| Compound | Symmetry | Case | Theory | Volume per atom [Å³ per atom] |
|---|---|---|---|---|
| Ba₂AlTaO₆ | Fm3̄m | starting from the R3̄ structure | r2SCAN+D3(BJ) | 12.6 |
| AgAlSSe | R3m | - | PET-MAD-S 1.6 (machine-learned potential) | 23.4 |